gas-phase dissociation Rh(Me-amd)(CO)2⁺ → Rh(CO)2⁺ + Me-amd, Me-amd: N,N'-dimethylacetamidinato / ωB97M-V//ωB97X-D3(BJ) (remark: not checked against measurements; a ground state's spin is unsure) / energy of dissociation at 0 K: 4.30 eV